zincblende CdTe (space group F-43m, cubic), palladium interstitial defect by DD-RSH-CAM (remark: a lower state may be missing; this method missed its lab check on levels) => emission bandwidth at 300 K for electron capture by a center of charge +1 0.26 eV
Mg3CdTe4 (space group P-43m, cubic), substitutional yttrium impurity at the cadmium site, ordered alloy by DD-RSH-CAM (remark: a lower state may be missing; a charge may not be stable; this method missed its lab check on levels) => emission bandwidth at 300 K for hole capture by a center of charge 0 0.46 eV
InAl3P4 (space group P-43m, cubic), substitutional lead impurity at the indium site, ordered alloy by DD-RSH-CAM (remark: a lower state may be missing; this method missed its lab check on levels) => emission bandwidth at 300 K for hole capture by a center of charge 0 0.28 eV
Ga3AlP4 (space group P-43m, cubic), substitutional arsenic impurity at the gallium site, ordered alloy by DFT-HSE06 => emission bandwidth at 300 K for hole capture by a center of charge 0 0.24 eV
InAl3As4 (space group P-43m, cubic), substitutional germanium impurity at the aluminum site, ordered alloy by DD-RSH-CAM (remark: this method missed its lab check on levels) => emission bandwidth at 300 K for hole capture by a center of charge 0 0.26 eV
HfSiO4 (space group I4_1/amd, tetragonal), substitutional beryllium impurity at the silicon site by DFT-HSE06 => emission bandwidth at 300 K for electron capture by a center of charge -1 0.79 eV
Zn2SnO4 (space group P4_122, tetragonal), substitutional tungsten impurity at the tin site by DD-RSH-CAM => emission bandwidth at 300 K for hole capture by a center of charge +1 0.73 eV
Al7BN8 (space group Cm, monoclinic), substitutional lead impurity at the aluminum site, alloy with ordered site occupancy, 4b crystallographic site with 4 adjacent nitrogen atoms, 1.90 Å away on average by DFT-HSE06 (remark: this method missed its lab check on levels) => emission bandwidth at 300 K for hole capture by a center of charge 0 0.64 eV
Si2CN4 (space group Aea2, orthorhombic), titanium interstitial defect by DD-RSH-CAM (remark: a lower state may be missing; this method missed its lab check on levels) => emission bandwidth at 300 K for electron capture by a center of charge +2 0.86 eV
Al4Sb3As (space group P-43m, cubic), tantalum interstitial defect, ordered alloy by DD-RSH-CAM (remark: a lower state may be missing; this method missed its lab check on levels) => emission bandwidth at 300 K for hole capture by a center of charge +1 0.19 eV
zincblende ZnSe, substitutional rhodium impurity at the zinc site by DD-RSH-CAM => emission bandwidth at 300 K for hole capture by a center of charge -1 0.34 eV
GaAl3P4 (space group P-43m), Mo on Ga's site, an ordered alloy by DFT-HSE06 => emission bandwidth at 300 K for hole capture by a center of charge 0 0.27 eV